Simulation summary

| Formula | Space group | Case | Method | Work function [eV] |
|---|---|---|---|---|
| Nd3N2 | P-3m1 | (0001) surface | r2SCAN | 3.50 |
| (10$\bar{1}$7)-oriented rhombohedral Th$_{2}$CN surface | R$\bar{3}$m, rhombohedral | - | r2SCAN | 2.23 |
| (001)-oriented tetragonal PrCr$_{2}$Si$_{2}$C surface | P4/mmm, tetragonal | - | r2SCAN | 2.38 |
| orthorhombic SmNbB$_{4}$ (samarium niobium boride) | Cmmm, orthorhombic | (010)-oriented surface | r2SCAN | 3.10 |
| monoclinic Hf$_{2}$Ti$_{3}$C$_{4}$ (hafnium titanium carbide) | C2/m, monoclinic | (101)-oriented surface | r2SCAN | 3.79 |
| Th4OsBi3 | P2/c | (10-1) surface | r²SCAN+rVV10 | 3.67 |
| Hf4C2N | C2/m | (101) surface | r2SCAN | 3.14 |
| rhombohedral LaGdO$_{2}$ (lanthanum gadolinium oxide) | R$\bar{3}$m, rhombohedral | (10$\bar{1}$7)-oriented surface | r2SCAN | 2.58 |